DFT results

When the elementary step Al(CH3CH(CH2)CH3)(C5H5)* -> Al(C5H5)* + CH3CH(CH2)CH3* over Al-terminated Ni2Al3(10-11) is calculated with rev-vdW-DF2 (remark: this method missed its lab check), the activation energy from the adsorbed reactant is 0.53 eV.

When the reaction MoCp(CO)2(NO)* → MoCp(CO)2* + NO* on Mo(321) precovered with 6.6 CO per nm² (surface cell area 1.67 nm²) is calculated with optB88-vdW//rev-vdW-DF2 (remark: the same calculation in rev-vdW-DF2 missed its lab check on clean surfaces' barriers; the saddle has no imaginary mode on a rigid slab; the layer rearranges into a higher form than its reference, and a lower one may exist), the activation energy from the adsorbed reactant is 0.71 eV and the Ea,app (from the gas-phase reactant) is -4.03 eV.

When the elementary step RuCl4* → RuCl3* + Cl* on the Cl-precovered (5.6 per nm²) Al-terminated RuAl(100) surface (surface cell area 1.07 nm²) is calculated with optB88-vdW//rev-vdW-DF2 (remark: the same calculation in rev-vdW-DF2 missed its lab check on clean surfaces' barriers; the barrier may be too high, as the path starts above the reactants' lowest state; the layer rearranges into a higher form than its reference, and a lower one may exist; the search may have missed a lower arrangement of the layer), the activation energy from the adsorbed reactant is 0.84 eV, the Ea,app (from the gas-phase reactant) is -4.12 eV and the ETS(covered) − ETS(clean), both relative to the gas phase is 2.35 eV.

When the reaction CH3C(CH3)NCCH3* → CH3C(CH2)NCCH3* + H* on Al/Cu-terminated θ-CuAl2(101) is calculated with r2SCAN+rVV10//rev-vdW-DF2 (remark: the same calculation in rev-vdW-DF2 missed its lab check), the activation energy from the adsorbed reactant is 0.82 eV.

When the reaction Co(CO)4* → Co(CO)3* + CO* on Si-terminated CoSi2(111) precovered with 8.1 H per nm² (1.12 nm² cell) is calculated with rev-vdW-DF2 (remark: this method missed its lab check on clean surfaces' barriers; the layer has a lower arrangement that the search missed), the activation energy from the adsorbed reactant is 0.54 eV and the Ea,app (from the gas-phase reactant) is -1.37 eV.

We ran RPBE//rev-vdW-DF2 on the reaction NH2* → NH* + H* on Rh(100) and found that its activation energy from the adsorbed reactant is 1.22 eV.

When HCl(ads) → Cl(ads) + H(ads) on NiSi2(111) (Si termination) with 5.2 Cl nm⁻² preadsorbed (surface cell area 1.15 nm²) is calculated with rev-vdW-DF2 (remark: this method missed its lab check on clean surfaces' barriers), the activation energy from the adsorbed reactant is 0.40 eV, the reverse activation energy relative to the separately adsorbed products is 1.30 eV and the ETS(covered) − ETS(clean), both relative to the gas phase is 0.01 eV.

We ran optB88-vdW//rev-vdW-DF2 on the reaction SiH3N(CH3)2* → N(CH3)2* + SiH3* on Si-terminated tetragonal WSi2(112) precovered with 9.6 CO per nm² (1.24 nm² cell) (remark: the same calculation in rev-vdW-DF2 missed its lab check on clean surfaces' barriers; the surface itself rearranges; the layer rearranges into a lower form than its reference; an adsorbed state may be short-lived; the layer has a lower arrangement that the search missed; counts from the reactant's rearranged layer; the top may be too high, as its layer is in a higher form than the reactant's; the search may have missed a lower arrangement of the layer; may include a further rebuilding of the surface; the layer is metastable) and found that its activation energy from the adsorbed reactant is 1.15 eV.

We ran RPBE//rev-vdW-DF2 on the reaction Ir(CH2CHCH2)(CO)3* → Ir(CH2CCH2)(CO)3* + H* on Ir(111) precovered with 7.4 O per nm² (1.61 nm² cell) (remark: a ligand is bound by another atom than usual; an adsorbed state may be short-lived; the barrier may be far too high, as the path may not begin at the reactant's lowest pose) and found that its activation energy from the adsorbed reactant is 1.00 eV.

When the reaction Ti(cyclo[CCHCHCHCHCH])(C6H6)* → Ti(C6H6)* + cyclo[CCHCHCHCHCH]* on Si/Ti-terminated C54-TiSi2(131) (axes a < b < c) is calculated with r2SCAN+rVV10//rev-vdW-DF2 (remark: the same calculation in rev-vdW-DF2 missed its lab check), the activation energy from the adsorbed reactant is 0.83 eV.

When the reaction Ru(cod)(CO)3* → Ru(cod)(CO)2* + CO* on Ru(0001) precovered with 7.5 CO per nm² (1.59 nm² cell, cod: 1,5-cyclooctadiene) is calculated with rev-vdW-DF2 (remark: this method missed its lab check on clean surfaces' barriers; a ligand is bound by another atom than usual), the activation energy from the adsorbed reactant is 0.15 eV.

We ran r2SCAN+rVV10//rev-vdW-DF2 on the reaction OH* → H* + O* on Ni-terminated δ-Ni2Si(100) (axes b < a < c) precovered with 13.4 Si per nm² (surface cell area 1.05 nm²) (remark: the same calculation in rev-vdW-DF2 missed its lab check on clean surfaces' barriers; the surface itself rearranges; the barrier may be too high, as the path starts above the reactants' lowest state) and found that its activation energy from the adsorbed reactant is 1.21 eV and its reverse activation energy relative to the separately adsorbed products is 2.05 eV.

We ran rev-vdW-DF2 on the reaction Ni(Me-amd)2* → Ni(Me-amd)* + Me-amd* on Ni/Si-terminated NiSi(111) precovered with 2.6 H per nm² (1.54 nm² cell, Me-amd: N,N'-dimethylacetamidinate) (remark: this method missed its lab check on clean surfaces' barriers; the saddle has no imaginary mode on a rigid slab) and found that its activation energy from the adsorbed reactant is 0.32 eV, its Ea,app (from the gas-phase reactant) is -4.19 eV and its ETS(covered) − ETS(clean), both relative to the gas phase is 0.48 eV.

When the dissociation of adsorbed SiFCH3 into adsorbed SiCH3 and F on Pt(111) is calculated with r2SCAN+rVV10//rev-vdW-DF2 (remark: the same calculation in rev-vdW-DF2 missed its lab check; the top lies below the separated reactants or products), the activation energy from the adsorbed reactant is 1.42 eV.

When the reaction AlH(CH3)2* → Al(CH3)2* + H* on Al-terminated Al3Ta(110) precovered with 17.9 Ta per nm² (1.4 nm² cell) is calculated with optB88-vdW//rev-vdW-DF2 (remark: the same calculation in rev-vdW-DF2 missed its lab check on clean surfaces' barriers; it may split as it lands), the activation energy from the adsorbed reactant is 0.20 eV.

We ran optB88-vdW//rev-vdW-DF2 on the reaction CH3F* → CH3* + F* on Si-terminated HfSi(210) (axes b < c < a) (remark: the same calculation in rev-vdW-DF2 missed its lab check; a structure isn't fully relaxed) and found that its activation energy from the adsorbed reactant is 0.50 eV and its Ea,app (from the gas-phase reactant) is -0.16 eV.

We ran optB88-vdW//rev-vdW-DF2 on the reaction Co(CO)3(NO)* → Co(CO)2(NO)* + CO* on Al/Co-terminated CoAl(110) precovered with 4.4 H per nm² (surface cell area 0.91 nm²) (remark: the same calculation in rev-vdW-DF2 missed its lab check on clean surfaces' barriers) and found that its activation energy from the adsorbed reactant is 0.31 eV, its Ea,app (from the gas-phase reactant) is -2.59 eV and its ETS(covered) − ETS(clean), both relative to the gas phase is 0.06 eV.

When the reaction SiH3N(CH3)2* → SiH2N(CH3)2* + H* on Ru/Si-terminated CsCl-type RuSi(110) precovered with 4.1 N(CH3)2 per nm² (0.97 nm² cell) is calculated with optB88-vdW//rev-vdW-DF2 (remark: the same calculation in rev-vdW-DF2 missed its lab check on clean surfaces' barriers; the surface itself rearranges; the layer rearranges into a higher form than its reference, and a lower one may exist; a pose with a barely broken bond is lower; an adsorbed state may be short-lived; an earlier saddle may be higher; the top lies below the separated reactants or products), the activation energy from the adsorbed reactant is -0.03 eV.

When SiF4* → SiF3* + F* on Si-terminated Mo3Si(110) with 14.8 Si/nm² preadsorbed (surface cell area 1.35 nm²) is calculated with r2SCAN+rVV10//rev-vdW-DF2 (remark: the same calculation in rev-vdW-DF2 missed its lab check on clean surfaces' barriers; the layer has a lower arrangement that the search missed), the activation energy from the adsorbed reactant is 1.27 eV, the Ea,app (from the gas-phase reactant) is 0.97 eV and the ETS(covered) − ETS(clean), both relative to the gas phase is 0.45 eV.

We ran optB88-vdW//rev-vdW-DF2 on the reaction SiH3CH3* → CH3* + SiH3* on Co/Si-terminated CoSi(100) precovered with 3.2 Me-amd per nm² (1.56 nm² cell, Me-amd: N,N'-dimethylacetamidinate) (remark: the same calculation in rev-vdW-DF2 missed its lab check on clean surfaces' barriers; it may split as it lands; the layer has a lower arrangement that the search missed) and found that its activation energy from the adsorbed reactant is 1.42 eV.

We ran rev-vdW-DF2 on the reaction Ta(N(CH3)2)5(NH2)* → Ta(HN(CH3)2)(N(CH3)2)4(NH)* on N-terminated ε-TaN(10-11) (remark: this method missed its lab check; only an estimate, as no saddle converged; further bonds break past the saddle) and found that its activation energy from the adsorbed reactant is 1.33 eV.

When the reaction Hf(NH3)CpCl3* → HfCpCl3* + NH3* on Hf/N-terminated HfN(100) is calculated with rev-vdW-DF2 (remark: this method missed its lab check; an adsorbate's ring lies on the surface, and has nearly left its metal; the barrier may be far too high, as the path may not begin at the reactant's lowest pose), the activation energy from the adsorbed reactant is 0.97 eV.

When the reaction Ni(CH2CHCH2)(Cp)* → Ni(Cp)* + CH2CHCH2* on Al-terminated NiAl(100) is calculated with r2SCAN+rVV10//rev-vdW-DF2 (remark: the same calculation in rev-vdW-DF2 missed its lab check; the saddle has no imaginary mode on a rigid slab; the barrier may be too low, as DFT didn't follow the whole path), the activation energy from the adsorbed reactant is 0.15 eV and the Ea,app (from the gas-phase reactant) is -3.74 eV.

We ran RPBE//rev-vdW-DF2 on the reaction CHCHCCHCH* → CHCHCCHC* + H* on Al/Cu-terminated η2-CuAl(001) (axes b < c < a) and found that its activation energy from the adsorbed reactant is 2.05 eV.